{"formula": "Ru(0001)-(1×1)-H with H in all fcc hollows", "case": "In atom (in a molecule with no bond to the surface; bonded to 3 C) of intact adsorbed InMe3, 0.99 nm⁻² coverage", "xc": "r2SCAN ΔSCF on r2SCAN+rVV10 geometries", "remark": "not checked against measurements", "initial-state part of the In 3d5/2 shift (relative to In bonded to 3 C in gaseous InMe3, after adding the adsorbate-free surface's work function) [eV]": -0.02}